First-principles data

Q: What does MACE-MPA-0 (machine-learned potential) give for Zn4SbB3O10 [Cm, #8]?
A: The GH is 26.93 GPa, the VRH-averaged elastic modulus E is 70.52 GPa, the VRH Poisson's ratio is 0.309, the isotropic aggregate VP is 4.713 km s⁻¹, the polycrystalline transverse sound velocity is 2.477 km s⁻¹ and the Debye temperature (elastic) is 359.2 K.